DFT results

alpha-Al₂O₃, calcium incorporated on the aluminum sublattice, charge +1, spin 1, about C1 symmetry, nucleus: O with 3 Al at 1.86 to 1.95 Å, 1 O at 2.14 Å and 1 Ca at 2.16 Å, 2.14 Å from the atom with the most spin | HSE06 | ¹⁷O HFC principal value A_ii (lowest in magnitude) 3.28 MHz | ¹⁷O A-tensor eigenvalue of intermediate magnitude 3.52 MHz | principal component of A(¹⁷O) with the largest absolute value -105 MHz | core spin-polarisation contribution to A_iso(¹⁷O) 30.2 MHz
a Si dangling bond (backed by two Si and one O) near the interface of HfO2 on Si(001), 0.6 Å into the Si from interface 2, the lower (001) face of Si against HfO2, total charge 0, reaction: Si-H + HF → Si-F + H2 | HSE06 + transition-state theory with a kT/h prefactor (remark: one path at one site in one model; not checked against measurements) | log₁₀ of the forward reaction rate (s⁻¹) including zero-point energy at 125 °C -0.3 | log₁₀ of the forward reaction rate (s⁻¹) including zero-point energy at 400 °C 5.4 | log10(k_reverse [s⁻¹]) at 125 °C, incl. ZPE -16.6 | log10(k_reverse [s⁻¹]) at 400 °C, incl. ZPE -4.3
4H-SiC in P63mc, Zn on Si's site, 4H polytype, hexagonal (h) Si site, charge -1, 1 unpaired electron, no free-carrier scattering, averaged over directions | PBEsol (partly with r2SCAN force constants) + T-matrix and Boltzmann transport (remark: the same calculation in r2SCAN missed its lab check on dopants that give free carriers; the defect's scattering is probably a little low; leaves out scattering by the defect's spin or reorientation; rough, as it's largely extrapolated to long waves; rough, as its electronic state depends on the k-points; sensitive to a small gap between the defect's levels) | 300 K lattice thermal conductivity at a defect density of 1E21 cm-3 66.5 W/(m K)
gas-phase oxidative addition CuCp + SiH2Cl2 → CuH(SiHCl2)Cp | ωB97X-D3(BJ) (remark: a species has a lower, rearranged form; a species is a high-lying triplet, not what would really form) | reaction entropy ΔS_r (298 K, 1 bar) -104.0 J/(mol K) | ΔZPE of reaction -10.9 kJ mol⁻¹
AlN (0001) face with adsorbed fluorine (F/top-layer Al atomic ratio = 0.75), Cl atom (bonded to Zr, and to Al of the surface; one of 2 alike) of intact adsorbed ZrCl4, surface coverage 1.00 nm⁻² | r2SCAN ΔSCF on r2SCAN+rVV10 geometries (remark: not checked against measurements; the slab has an unscreened polarization field; a bond of the surface opens) | Cl 2p3/2 binding energy minus that of Cl bonded to Zr in gaseous ZrCl₄ -0.42 eV | initial-state contribution to the Cl 2p3/2 core-level shift relative to Cl bonded to Zr in gas-phase ZrCl₄ 0.66 eV | final-state contribution to the Cl 2p3/2 core-level shift relative to Cl bonded to Zr in gas-phase ZrCl₄ -1.08 eV
amorphous In-Ga-Zn-O (In:Ga:Zn = 1:1:2), metal atom (of those within 4 Å) whose 1s level changes most at an O vacancy (charge +2) | LAK ΔSCF on r2SCAN geometries (remark: not checked against measurements; a learned potential made the glass; without the cell's charged background, about 0.2 eV higher per unit of positive charge; some sites include a lasting rearrangement of the glass) | Zn 2p ⟨ΔE_b⟩ over 22 Zn sites (zero at the mean Zn binding energy of the film without defects) 0.70 eV | lowest Zn 2p binding energy shift among 22 Zn sites with respect to the Zn average in the defect-free film -0.14 eV | Zn 2p BE shift vs. the defect-free film's Zn mean (highest of 22 sites occupied by Zn) 1.02 eV | average Zn 2p chemical shift for zinc bonded to 3 O (18 sites, relative to the mean zinc binding energy in the defect-free film) 0.76 eV | average Zn 2p chemical shift for zinc bonded to 4 O (3 sites, relative to the mean zinc binding energy in the defect-free film) 0.43 eV
single Sn atom adsorbed on Zr(0001) | PBEsol (remark: the same calculation in r2SCAN+rVV10 missed its lab check on barriers) | lowest hopping diffusion barrier 0.052 eV
Ta4N3 in I4/mmm, Sn on Ta's site, vacancy-ordered rock-salt structure, the lowest of the inequivalent sites | r2SCAN | Sn Bader charge 0.91 e | magnetic moment on the Sn atom 0 μB | relaxation volume ΔV_rel 5.2 Å3 | shortest Sn-N interatomic distance 2.33 angstrom | shortest Sn-Ta interatomic distance 2.72 angstrom